{"formula": "TaSi₂ (tantalum disilicide)", "sg": "P6₂22", "case": "Mn diffusing by the vacancy mechanism, replacing tantalum, with a tantalum-site vacancy as its partner", "xc": "optB86b-vdW on r2SCAN geometries", "remark": "not checked against measurements; an upper bound; a lower path may be missing; activation energies built on it missed their lab check", "migration energy along [001] [eV]": 5.60, "upper limit on the migration energy for diffusion in all three dimensions [eV]": 5.74, "peak energy of the highest impurity–vacancy exchange step, measured from the most strongly bound impurity–vacancy pair [eV]": 3.19}
{"formula": "Al3Zr", "sg": "Pm-3m", "case": "Al on Zr's site paired with one Zr vacancy", "xc": "r2SCAN meta-GGA", "remark": "this method missed its lab check on diffusion in compounds", "activation energy for migration [eV]": 3.55, "diffusion activation energy Q, E_f + Em, stoichiometric composition at 300 °C [eV]": 5.95, "migration barrier relative to the lowest metastable state along the path [eV]": 2.08}
{"formula": "Ta₄N₃", "sg": "I4/mmm", "case": "Cu hopping between interstitial positions, atomically ordered alloy", "xc": "PBEsol on r2SCAN geometries", "remark": "not checked against measurements; a lower path may be missing", "activation energy for migration within the (001) plane [eV]": 4.46, "upper limit on the migration energy for diffusion in all three dimensions [eV]": 4.77, "E_sol of Cu at the highest saddle point (μ_Cu = E_bulk) [eV]": 7.65}
{"formula": "OsAl", "sg": "Pm3̄m", "case": "osmium–aluminum divacancy", "xc": "DFT (PBEsol)", "remark": "the same calculation in r2SCAN missed its lab check on diffusion in compounds; its lowest form is 2 × Os vacancy plus Os on Al's site; a lower path may exist", "activation energy for migration [eV]": 2.74, "diffusion activation energy Q, E_f + Em, stoichiometric composition at 300 °C [eV]": 6.01, "migration barrier relative to the lowest metastable state along the path [eV]": 2.36, "saddle-point energy relative to the unreconstructed defect [eV]": 1.29}
{"formula": "Ti2AlC", "sg": "P63/mmc", "case": "Al migration by the vacancy mechanism, self-diffusion", "xc": "RPBE on r2SCAN geometries", "remark": "not checked against measurements; activation energies built on it missed their lab check", "activation energy for migration within the (001) plane [eV]": 0.80}
{"formula": "NiSi₂ (nickel disilicide)", "sg": "Fm3̄m", "case": "point defect Niᵢ", "xc": "r2SCAN meta-GGA", "remark": "this method missed its lab check on diffusion in compounds", "activation energy for migration [eV]": 1.66}
{"formula": "rock-salt titanium carbide", "case": "F hopping between interstitial positions, path: the lowest for long-range travel", "xc": "r2SCAN meta-GGA", "remark": "not checked against measurements", "activation energy for migration [eV]": 4.73}
{"formula": "Mo₂N (dimolybdenum nitride)", "sg": "I4₁/amd", "case": "Au hopping between interstitial positions", "xc": "RPBE on r2SCAN geometries", "remark": "not checked against measurements; the host's order may not be its lowest; the perfect host can distort, which makes this less sure; the ideal crystal is unstable in this method; a lower, rearranged form of the interstitial may be missing; the whole cell distorts, so it may depend on the cell's size", "activation energy for migration within the (001) plane [eV]": 1.90, "migration energy for three-dimensional diffusion [eV]": 2.01, "E_sol of Au at the highest saddle point (μ_Au = E_bulk) [eV]": 7.23}